Task: estimate the r2SCAN ΔSCF on r2SCAN+rVV10 geometries result for a surface Cu atom (bonded to 9 Cu, and to F of the adsorbate; 0.1 Å above the adsorbate-free surface's top heavy atom; one of 2 alike) beside intact adsorbed HfF4 on bare Cu(111) (coverage 1.14 per nm²) (remark: its lab check passed, but had no case like this).
Answer: binding energy of the Cu 2p3/2 photoemission line (zero at the Fermi level, calibrated using one measured line) 932.38 eV, Cu 2p3/2 core-level shift with respect to the substrate line -0.42 eV, initial-state component of the Cu 2p3/2 binding energy shift with respect to the substrate line -0.42 eV and core-hole screening contribution to the Cu 2p3/2 BE shift relative to the substrate signal 0.00 eV